Simulation summary

Formula & Case & Functional & Result \\
\hline
gas-phase reaction SnCl2 + CH3CH2OH → Sn(CH3CH2O)Cl + HCl & - & ωB97X-D3(BJ) & internuclear separation of the reacting Sn–Cl bond in the first reactant 2.35 Å; Mayer bond order of the first reactant's reacting tin–chlorine bond 1.01; Hirshfeld charge of Sn in the first reactant 0.49 e; bond distance d(H–O) (reactant 2, reacting bond) 0.96 Å; MBO(H–O) for the reacting bond in the second reactant 0.98 \\
TS of the protolysis SnCl2(g) + CH3SH(g) → Sn(CH3S)Cl(g) + HCl(g) & on the S = 0 spin surface & ωB97X-D3(BJ) & length of the Sn-Cl bond being cleaved 2.84 Å; Mayer bond order of the breaking Sn–Cl bond 0.35; length of the H-S bond being cleaved 1.89 Å; Mayer bond order of the breaking H–S bond 0.26; distance between the Sn and S atoms of the bond being made 2.51 Å; Mayer bond order of the forming Sn-S bond 0.83 \\